Calculations on an isolated sheet of monoclinic Hf2TiSe4Te2 [#12] (layer number N = 1) with MS0 (remark: doubtful: it includes the strain energy of another functional's geometry) yield an E_form of -1.11 eV atom⁻¹.
With PET-OMat-S+D3(BJ) (machine-learned potential), we obtain for Al2Ga4N2P3As [P1] an E_form of -0.39 eV atom⁻¹.
Calculations on orthorhombic lithium stannate [#36] with DFT (PBEsol) yield an E_form of -1.84 eV atom⁻¹.
Calculations on cubic ordered RhCoHgAl0.25Ga0.75 [#215] with SOGGA (remark: doubtful: it includes the strain energy of another functional's geometry) yield an E_form of -0.06 eV atom⁻¹.
Calculations on orthorhombic UWC2 [#62] with MS-B86bl (remark: doubtful: it includes the strain energy of another functional's geometry) yield an E_form of -0.26 eV atom⁻¹.
Calculations on monoclinic TiAu9 [#12] with DFT-LDA (remark: doubtful: it includes the strain energy of another functional's geometry) yield an E_form of -0.13 eV atom⁻¹.
With r2SCAN meta-GGA, we obtain for trigonal Sc2CuGa3 [#156] an E_form of -0.64 eV atom⁻¹.
With OFR2, we obtain for rhombohedral KNa2Au3P2 [#166] an E_form of -0.45 eV atom⁻¹.
Calculations on hexagonal Nb12Al5SiC6 [#189] with DFT (PBEsol) yield an E_form of -0.61 eV atom⁻¹.
With DFT-LDA, we obtain for orthorhombic V3SiC [#63] (remark: doubtful: it includes the strain energy of another functional's geometry) an E_form of -0.62 eV atom⁻¹.
Calculations on Td-tungsten telluride with MS-PBEl (remark: doubtful: it includes the strain energy of another functional's geometry) yield an E_form of -0.10 eV atom⁻¹. In experiments on it, the formation enthalpy is -38 kJ/mol, or -0.131 eV/atom (single crystal, 298.15 K, fluorine combustion calorimetry).
Calculations on cubic ZrNbMoIr [#216] with r2SCAN+SOC yield an E_form of -0.50 eV atom⁻¹.